Computed values

When LiRuIn2 (No. 225) is calculated with DFT (r2SCAN), the imaginary part of the interband dielectric function averaged over 800–2500 nm is 25.3, the average C_abs/V of a small sphere in water (λ = 700–1350 nm) is 5.9 μm² per μm³ and the average C_abs/V of a small sphere in water (λ = 400–700 nm) is 26.5 μm² per μm³.
When ScGa3Al2 (No. 123) is calculated with DFT (r2SCAN), the imaginary part of the interband dielectric function averaged over 800–2500 nm is 66.4, the average C_abs/V of a small sphere in water (λ = 700–1350 nm) is 2.5 μm² per μm³ and the average C_abs/V of a small sphere in water (λ = 400–700 nm) is 7.6 μm² per μm³.
We ran DFT (r2SCAN) on Pd6Pt9P2 (R-3) and found that its imaginary part of the interband dielectric function averaged over 800–2500 nm is 56.0, its average C_abs/V of a small sphere in water (λ = 700–1350 nm) is 3.5 μm² per μm³ and its average C_abs/V of a small sphere in water (λ = 400–700 nm) is 14.8 μm² per μm³.
We ran DFT (r2SCAN) on monoclinic Nb6C5 (C2/m) and found that its imaginary part of the interband dielectric function averaged over 800–2500 nm is 44.4, its average C_abs/V of a small sphere in water (λ = 700–1350 nm) is 3.9 μm² per μm³ and its average C_abs/V of a small sphere in water (λ = 400–700 nm) is 14.2 μm² per μm³.
When Ca2PtCd (No. 225) is calculated with DFT (r2SCAN), the imaginary part of the interband dielectric function averaged over 800–2500 nm is 5.4, the average C_abs/V of a small sphere in water (λ = 700–1350 nm) is 7.7 μm² per μm³ and the average C_abs/V of a small sphere in water (λ = 400–700 nm) is 36.0 μm² per μm³.
When ZnAl (No. 194) is calculated with DFT (r2SCAN), the imaginary part of the interband dielectric function averaged over 800–2500 nm is 81.3, the average C_abs/V of a small sphere in water (λ = 700–1350 nm) is 1.2 μm² per μm³ and the average C_abs/V of a small sphere in water (λ = 400–700 nm) is 3.0 μm² per μm³.
When ThRu (Cmcm) is calculated with DFT (r2SCAN), the imaginary part of the interband dielectric function averaged over 800–2500 nm is 52.4, the average C_abs/V of a small sphere in water (λ = 700–1350 nm) is 3.3 μm² per μm³ and the average C_abs/V of a small sphere in water (λ = 400–700 nm) is 9.8 μm² per μm³.
When YRu2B2 (No. 70) is calculated with DFT (r2SCAN), the imaginary part of the interband dielectric function averaged over 800–2500 nm is 23.4, the average C_abs/V of a small sphere in water (λ = 700–1350 nm) is 4.6 μm² per μm³ and the average C_abs/V of a small sphere in water (λ = 400–700 nm) is 13.6 μm² per μm³.
We ran DFT (r2SCAN) on Mo2SbS2 (P21/m) and found that its imaginary part of the interband dielectric function averaged over 800–2500 nm is 9.6, its average C_abs/V of a small sphere in water (λ = 700–1350 nm) is 4.5 μm² per μm³ and its average C_abs/V of a small sphere in water (λ = 400–700 nm) is 6.9 μm² per μm³.
We ran DFT (r2SCAN) on Sb5Te4 (No. 164) and found that its imaginary part of the interband dielectric function averaged over 800–2500 nm is 53.2, its average C_abs/V of a small sphere in water (λ = 700–1350 nm) is 2.1 μm² per μm³ and its average C_abs/V of a small sphere in water (λ = 400–700 nm) is 7.9 μm² per μm³.
When BaSrPt (No. 62) is calculated with DFT (r2SCAN), the imaginary part of the interband dielectric function averaged over 800–2500 nm is 35.6, the average C_abs/V of a small sphere in water (λ = 700–1350 nm) is 6.6 μm² per μm³ and the average C_abs/V of a small sphere in water (λ = 400–700 nm) is 30.0 μm² per μm³.
We ran DFT (r2SCAN) on Au2Ga2Sb (No. 139) and found that its imaginary part of the interband dielectric function averaged over 800–2500 nm is 54.0, its average C_abs/V of a small sphere in water (λ = 700–1350 nm) is 2.6 μm² per μm³ and its average C_abs/V of a small sphere in water (λ = 400–700 nm) is 10.0 μm² per μm³.
We ran DFT (r2SCAN) on CaRh2B2 (No. 70) and found that its imaginary part of the interband dielectric function averaged over 800–2500 nm is 25.1, its average C_abs/V of a small sphere in water (λ = 700–1350 nm) is 5.7 μm² per μm³ and its average C_abs/V of a small sphere in water (λ = 400–700 nm) is 14.6 μm² per μm³.
We ran DFT (r2SCAN) on LiTiO2 (I41/amd) and found that its imaginary part of the interband dielectric function averaged over 800–2500 nm is 20.2, its average C_abs/V of a small sphere in water (λ = 700–1350 nm) is 9.8 μm² per μm³ and its average C_abs/V of a small sphere in water (λ = 400–700 nm) is 39.3 μm² per μm³.
When SrNi2As2 (I4/mmm) is calculated with DFT (r2SCAN), the imaginary part of the interband dielectric function averaged over 800–2500 nm is 25.6, the average C_abs/V of a small sphere in water (λ = 700–1350 nm) is 8.7 μm² per μm³ and the average C_abs/V of a small sphere in water (λ = 400–700 nm) is 28.8 μm² per μm³.
When Y3Ni (No. 63) is calculated with DFT (r2SCAN), the imaginary part of the interband dielectric function averaged over 800–2500 nm is 32.6, the average C_abs/V of a small sphere in water (λ = 700–1350 nm) is 6.7 μm² per μm³ and the average C_abs/V of a small sphere in water (λ = 400–700 nm) is 19.1 μm² per μm³.